{"formula": "TaCo2", "sg": "Fd-3m", "case": "+1% biaxial strain in the (111) plane", "xc": "PBEsol", "remark": "doubtful", "strain normal to the (111) plane [%]": -0.659}